Simulation summary

Task: estimate the r²SCAN result for a sheet of tungsten disulfide.
Answer: electron affinity χ 4.0 eV